Computed values

crystal, symmetry, functional, result
orthorhombic Yb2Ni4AsP3, Amm2, DFT-r2SCAN, average nearest-neighbor distance around As (CN = 5) 2.375 Å
orthorhombic Sr3Pd6Sn3AsP2, Fmm2, DFT-r2SCAN, average nearest-neighbor distance around As (CN = 5) 2.659 Å
orthorhombic LuCuCoAsP, C222_1, DFT-r2SCAN, average nearest-neighbor distance around As (CN = 5) 2.386 Å
monoclinic MgAsTe2Br, C2/m, DFT-HSE06, average nearest-neighbor distance around As (CN = 5) 2.898 Å
monoclinic SbAs3Se8, Cm, r²SCAN+D3(BJ), average nearest-neighbor distance around As (CN = 5) 2.670 Å; average nearest-neighbor distance around Sb (CN = 5) 2.794 Å